First-principles data

According to r2SCAN+rVV10, Ca2TaON2 (P-3m1, #164) has an E_form of -2.07 eV/atom.